Calculated properties

Task: estimate the optB88-vdW on rev-vdW-DF2 geometries result for an ordered monolayer of the alkyne C10H18 (R-C≡CH → RCC* + ½ H2, R = octyl) on bare Cu(100) (3.94 molecules per nm², 1 per cell) (remark: not checked against measurements; noisy by about 0.05 eV).
Answer: work function of the uncoated surface 4.88 eV

Q: What does optB88-vdW on rev-vdW-DF2 geometries give for an ordered monolayer of the carboxylic acid C7H6O2 (R-COOH → RCOO* + ½ H2, R = phenyl) on clean tungsten (110) surface (Γ = 4.72 molecules nm⁻², 2/cell) (remark: not checked against measurements; noisy by about 0.05 eV)?
A: The work function of the uncoated surface is 5.05 eV.

Q: What does optB88-vdW on rev-vdW-DF2 geometries give for an ordered monolayer of the thiol C7H8S (R-SH → RS* + ½ H2, R = benzyl) on clean ruthenium (0001) surface (Γ = 4.54 molecules nm⁻², 2/cell) (remark: not checked against measurements; noisy by about 0.05 eV)?
A: The work function of the uncoated surface is 5.32 eV.

Q: What does optB88-vdW on rev-vdW-DF2 geometries give for an ordered monolayer of the thiol C7H8S (R-SH → RS* + ½ H2, R = benzyl) on bare Au(111) (3.43 molecules per nm², 1 per cell) (remark: not checked against measurements; noisy by about 0.05 eV; without the herringbone reconstruction)?
A: The work function of the uncoated surface is 5.47 eV.

Task: estimate the optB88-vdW on rev-vdW-DF2 geometries result for an ordered monolayer of the thiol C6H6S (R-SH → RS* + ½ H2, R = phenyl) on clean tantalum (110) surface (Γ = 3.72 molecules nm⁻², 2/cell) (remark: not checked against measurements; noisy by about 0.05 eV).
Answer: work function of the uncoated surface 4.99 eV

Task: estimate the optB88-vdW on rev-vdW-DF2 geometries result for an ordered monolayer of the carboxylic acid C13H26O2 (R-COOH → RCOO* + ½ H2, R = dodecyl) on clean molybdenum (110) surface (Γ = 4.09 molecules nm⁻², 2/cell) (remark: not checked against measurements; noisy by about 0.05 eV).
Answer: work function of the uncoated surface 4.85 eV

Task: estimate the r2SCAN+rVV10 on rev-vdW-DF2 geometries result for an ordered monolayer of the thiol C6H6S (R-SH → RS* + ½ H2, R = phenyl) on clean silver (111) surface (Γ = 3.97 molecules nm⁻², 2/cell) (remark: not checked against measurements).
Answer: work function of the uncoated surface 4.55 eV